Computed values

## Ga4Sb3As (P-43m)
DFT (r2SCAN) results
EPC constant λ at an n-type doping level of 0.1 electrons/atom (r2SCAN): 0.75
Allen-Dynes logarithmic average frequency ωln for n-type doping of 0.1 carriers per atom, calculated with r2SCAN: 7.8 meV
r2SCAN-based critical temperature for superconductivity in anisotropic theory under n-type doping of 0.1 electrons per atom: 3.4 K
superconducting critical temperature Tc with 0.1 added electrons per atom in r2SCAN: 3.3 K

## cubic tin dioxide (#205)
DFT (r2SCAN) results
EPC constant λ at an n-type doping level of 0.1 electrons/atom (r2SCAN): 0.43
Allen-Dynes logarithmic average frequency ωln for n-type doping of 0.1 carriers per atom, calculated with r2SCAN: 38.5 meV
r2SCAN-based critical temperature for superconductivity in anisotropic theory under n-type doping of 0.1 electrons per atom: 2.1 K
superconducting critical temperature Tc with 0.1 added electrons per atom in r2SCAN: 2.3 K

## Cd8Te7Se (#216)
DFT (r2SCAN) results
EPC constant λ at an n-type doping level of 0.1 electrons/atom (r2SCAN): 0.72
Allen-Dynes logarithmic average frequency ωln for n-type doping of 0.1 carriers per atom, calculated with r2SCAN: 3.5 meV
r2SCAN-based critical temperature for superconductivity in anisotropic theory under n-type doping of 0.1 electrons per atom: 1.5 K
superconducting critical temperature Tc with 0.1 added electrons per atom in r2SCAN: 1.3 K